Calculated properties

MgYIr2Ge2 (P-3m1) | mTASK | density of states within about 0.2 eV of the Fermi level 0.353 states/eV per atom
Ba4RhAsBrCl (P2/m), +2% uniaxial strain along [010] | PBEsol (remark: doubtful) | static permittivity 23.5
PtCl3I (C2/m) | rVV10 | volume 25.5 Å³/atom
NaLiZnSnSe4 (Pc) | r2SCAN | mean electron mass 0.30 m_e